First-principles data

gas-phase reaction Al(N(CH3)2)2(acac) → Al(N(CH3)2)(acac) + N(CH3)2, acac: acetylacetonate by CCSD(T)//PBE0-D3(BJ) (remark: not checked against measurements) → heat of reaction, ΔH, at 298 K 360.5 kJ mol⁻¹
CH3NH* → CH2NH* + H* on the Si-terminated NbSi2(10-12) surface by harmonic transition-state theory on RPBE//rev-vdW-DF2 → log10 of the forward rate constant in s⁻¹ at 200 °C -1.4, log10 of the forward rate constant in s⁻¹ at 300 °C 1.1, log10 of the forward rate constant in s⁻¹ at 400 °C 2.8, log10 of the site-normalized backward rate constant in s⁻¹ at unit coverages, 300 °C 6.2
wurtzite AlN with Zr on 6.25% of the cation sites and compensating vacancies on 2.08% of the cation sites, stress-free, one quasi-random Al44Zr3N48 cell, uniform polarization reversal through the layered hexagonal structure by r2SCAN+rVV10 → volume per cation at the transition state 20.19 Å³, c/a at the transition state 1.298, computed bandgap (at the transition state) 3.2 eV
AlN(0001) with 3/4 ML NH2 and 1/4 ML NH3 on the top-layer Al atoms, reaction N-H* + Hf(MeCp)2Me2 → N-Hf(MeCp)Me2* + MeCpH (Hf(MeCp)2Me2 = dimethylbis(methylcyclopentadienyl)hafnium), supercell area of 1.00 nm² by HSE06-D3(BJ)//r2SCAN+rVV10 (remark: r2SCAN+rVV10 missed its lab check on barriers; a higher saddle may lie on the way; a lower path may exist; crowded by its periodic images; the polar slab has an unscreened field) → activation energy from the adsorbed state 2.59 eV, ΔE‡ relative to the separated reactants 1.78 eV
NH3 + O → NH2 + OH reaction with all species adsorbed on Al/Co-terminated CoAl(110) by harmonic transition-state theory on RPBE//rev-vdW-DF2 (remark: a lower minimum lies just before the saddle) → common logarithm of the rate constant of the forward reaction in s⁻¹ per site, at 200 °C and unit coverages 3.0, common logarithm of the rate constant of the forward reaction in s⁻¹ per site, at 300 °C and unit coverages 4.6, common logarithm of the rate constant of the forward reaction in s⁻¹ per site, at 400 °C and unit coverages 5.8
reaction IrO* → Ir* + O* on Ir(111) precovered with 7.8 O per nm², A = 1.03 nm² by rev-vdW-DF2 → transition-state Ir–O bond length for the bond being broken 2.56 Å, ν_imag of the transition state (magnitude, slab frozen) 189 1/cm, q_ads(TS), net Bader charge -0.61 e, ZPE correction to the forward barrier -0.02 eV
Ru(0001) (clean surface), reaction AlMe2(OiPr) → C5H12AlO* + H* (by C-H scission; AlMe2(OiPr) = isopropoxodimethylaluminium), supercell area of 1.01 nm² by rev-vdW-DF2//r2SCAN+rVV10 (remark: not checked against measurements) → adsorbed-product state energy with respect to the isolated reactants -2.98 eV
W(110) (clean surface), reaction MoCl5 → MoCl4* + Cl* at a full inhibitor layer of 1-hexene (bound by BuCHCH2 → C6H11* + ½ H2; 3.4 per nm²), supercell area of 1.48 nm² by rev-vdW-DF2//r2SCAN+rVV10 (remark: not checked against measurements; other bonds change too; the inhibitors move aside, over an unknown barrier) → adsorbed-product state energy with respect to the isolated reactants -3.41 eV
NH2N adsorbed on Rh(211) by rev-vdW-DF2 (remark: this method missed its lab check) → energy of formation from NH3(g) and H2(g) 0.86 eV
gas-phase dissociative electron attachment e⁻ + ZnHPh → ZnH + Ph⁻ by PBE0-D3(BJ)//ωB97X-D3(BJ) (remark: not checked against measurements) → thermodynamic threshold energy at 0 K 2.45 eV
amorphous In-Ga-Zn oxide (In:Ga:Zn = 2:2:1), O atom (bonded to 2 In and 1 Ga at 1.81 to 2.17 Å), defect-free, quenched sample 3 by HSE06 on r2SCAN geometries (remark: such values missed their lab check; a learned potential made the glass) → nuclear quadrupole coupling constant C_Q of ¹⁷O 4.30 MHz
freestanding HfO2 membrane with (111) faces and 5 cation layers, derived from the polar oIII polymorph (Pca2_1), P_s along c, 1 × (F⁻ adsorbed on the + face, F replacing O on the − face) per cell of area 45 Å² by PBEsol on r2SCAN+rVV10 geometries (remark: not checked against measurements) → surface energy γ (mean of both faces, relative to the crystal and free HF and H2O at 0 K) 0.8 J m-2, excess energy over the bulk monoclinic (P21/c) polymorph and free HF and H2O molecules at 0 K 297.4 meV per cation, energy of the parent bulk crystal relative to the bulk monoclinic (P21/c) phase 60.0 meV per cation, reaction energy per pair of surface charges added to the bare film, consuming HF and releasing H2O (negative = favorable) -3.225 eV, vacuum level (VL) offset of the +P face with respect to the −P face 0.59 eV
the gas-phase dissociative electron attachment e⁻ + Ta(CF3)Cl4 → Ta(CF3)Cl3 + Cl⁻ by r2SCAN-D4//ωB97X-D3(BJ) (remark: not checked against measurements) → thermodynamic threshold energy at 0 K 0.32 eV
Si28B6P4O75 glass (a borophosphosilicate with Si, B and P in the atomic proportions 14:3:2), one He atom, most favorable site in one cell, center to nearest glass atom 2.92 Å before insertion, shortest contact after insertion 2.94 Å for He–O by r2SCAN+rVV10 (remark: not checked against measurements; the glass is a bond-switching model) → E_sol (vs. free gas, < 0 if bound) -0.04 eV, zero-point correction to the dissolution energy 0.02 eV
ZrO2 (polar orthorhombic, No. 29) doped with Sc and Ta on 3.12% and 3.12% of the cation sites respectively, no applied stress, Zr30ScTaO64 quasirandom supercell (one configuration), homogeneous reversal via polar-spacer layer interchange by r2SCAN meta-GGA (remark: not checked against measurements) → energy difference between the reversed and initial states at fixed dopant positions -0.4 meV per formula unit, switched charge density along c divided by two (P_s) 51.6 μC/cm²
Mo(110) (clean surface), tricarbonyl(trimethylenemethane)ruthenium adsorbed on a full inhibitor layer of aniline (bound by aniline → C6H6N* + ½ H2; 2.6 per nm²), supercell area of 1.54 nm² by transition-state theory on r2SCAN+rVV10 (remark: not checked against measurements; with estimated vibrations) → log10 of the first-order rate constant for molecular desorption in s⁻¹ at 150 °C 12.4
amorphous indium gallium zinc oxide with an atomic ratio of In:Ga:Zn = 5:1:3, O atom (bonded to 1 In, 1 Ga and 2 Zn; 3.85 Å from the defect) at interstitial H (charge -1; as a hydroxyl; nearest metals Zn at 2.4 Å, In at 2.5 Å, In at 2.6 Å, In at 2.9 Å and In at 3.1 Å) by r2SCAN meta-GGA (remark: not checked against measurements; a learned potential made the glass; it may ionize in a larger cell; metals trap two of the electrons, and in HSE06 such forms are almost never as stable as charge +1; includes a lasting rearrangement of the glass; without the cell's charged background, about 0.2 eV higher per unit of positive charge; with the core hole its sign may differ) → O 1s binding energy shift in the initial-state approximation, relative to the O mean in the pristine film -0.14 eV, defect-induced initial-state shift in the O 1s binding energy of the same atom 0.17 eV
threefold-coordinated Ga atom with one dangling bond and three N neighbours, near the interface between SiO2 and the polar faces of GaN, 0.7 Å into the GaN from interface 1, the Ga face, (0001), of GaN against SiO2, total charge 0, reaction: among the atoms of Ga• + HF, a step that breaks N-Ga, Ga-F and O-H and forms Ga-H, Ga-F and Ga-O by HSE06 hybrid DFT (remark: one path at one site in one model; a more direct path may be much lower; more than one step, with one saddle converged; not checked against measurements) → forward energy barrier 1.94 eV, reverse energy barrier 0.57 eV
Cu(111) (clean surface), reaction Ru(tmm)(CO)3 → Ru(tmm)(CO)2* + CO* (Ru(tmm)(CO)3 = tricarbonyl(trimethylenemethane)ruthenium) at a full inhibitor layer of iodoethane (bound by EtI → C2H5* + I*; 2.7 per nm²), supercell area of 1.48 nm² by r2SCAN+rVV10 (remark: not checked against measurements; from a constrained structure, not a true saddle) → ΔE‡ relative to the separated reactants 0.86 eV, activation energy from the adsorbed state 1.33 eV, shift of the transition-state energy by the inhibitor, inhibited less uninhibited surface, each at its best site 1.62 eV
Pca2₁ HfO2 with 6.25% Sc on cation sites, compensated by vacancies on 1.56% of O sites, no applied stress, random alloy modelled by one Hf30Sc2O63 SQS, single-domain, axis convention: 1 the longest axis, 3 parallel to P on the fluorite-referenced branch by DFT-LDA (remark: not checked against measurements) → piezoelectric constant e33 -1.32 C/m2, piezoelectric constant e31 -1.08 C/m2, piezoelectric constant e32 -1.27 C/m2, piezoelectric constant e15 -0.13 C/m2, piezoelectric constant e24 0.69 C/m2
hexagonal TaN (tantalum nitride) in P-6m2, hexagonal, fluorine diffusing interstitially, along the [001] axis of maximum diffusivity by RPBE + harmonic transition-state theory on rescaled r2SCAN geometries and vibrations (remark: not checked against measurements; a lower path may have been missed) → common logarithm of the diffusion constant in m² s⁻¹ at 100 °C -50.9, common logarithm of the diffusion constant in m² s⁻¹ at 400 °C -30.9, common logarithm of the diffusion constant in m² s⁻¹ at 800 °C -21.6, effective activation energy of diffusivity, −k_B d(ln D)/d(1/T), at 400 °C 3.33 eV, log10 of the diffusion pre-exponential factor D_0 (m²/s) at 400 °C -5.9
a-InZnO (In:Zn = 1:3), O atom (neighbours Zn at 1.84 Å (which has 3 O), Zn at 2.01 Å (4 O), Zn at 2.08 Å (4 O), Zn at 2.35 Å (5 O); 3.54 Å from the defect) at an O vacancy (charge +2; the missing O was bonded to 1 In and 3 Zn; nearest metals In at 2.1 Å, Zn at 2.3 Å, Zn at 2.7 Å, Zn at 3.1 Å and Zn at 3.2 Å), broadening = 1 eV, energy calibrated to expt. ZnO peak by r2SCAN with half a core hole (remark: not checked against measurements; a learned potential made the glass) → peak absorption cross section at the oxygen K edge (1st peak out of 3) 1.08 Mb, maximum cross-section σ_max of O K-edge absorption peak 2 of 3 0.65 Mb, maximum cross-section of the 3rd of 3 peaks in the O K-edge absorption spectrum 0.56 Mb
a stack of MoS2, MoS2 and WS2 (bottom to top) in AbA BaB CbC stacking, sites lettered from the bottom, anions in capitals, strained to a common lattice by DFT-LDA (remark: not checked against measurements) → vacuum-aligned VBM (upper-side vacuum) -5.377 eV, vacuum-aligned CBM (top-side vacuum reference) -4.393 eV
amorphous In-Ga-Zn oxide (In:Ga:Zn = 10:1:1), O atom (neighbours Ga at 1.86 Å (which has 4 O), In at 2.05 Å (5 O), In at 2.28 Å (6 O), In at 2.57 Å (6 O); 2.08 Å from the defect) at an O vacancy (charge +2; the missing O was bonded to 2 In and 1 Ga; nearest metals In at 2.0 Å, In at 2.2 Å, Ga at 2.3 Å, In at 3.6 Å and Zn at 3.8 Å), 1 eV broadening, energy scale calibrated to ZnO's measured peak by LAK with a full core hole on r2SCAN geometries (remark: not checked against measurements; a learned potential made the glass; includes a lasting rearrangement of the glass) → peak absorption cross section at the oxygen K edge (1st peak out of 3) 0.95 Mb, maximum cross-section σ_max of O K-edge absorption peak 2 of 3 0.69 Mb, maximum cross-section of the 3rd of 3 peaks in the O K-edge absorption spectrum 0.39 Mb